Crystal, Symmetry, Method, Energy above hull (E_hull) [meV/atom], Cohesive energy Ec [eV per atom], ρ [g/cc]
K₅TcO₆, "C2/m, no. 12", r2SCAN meta-GGA, 0.0, 3.97, 3.28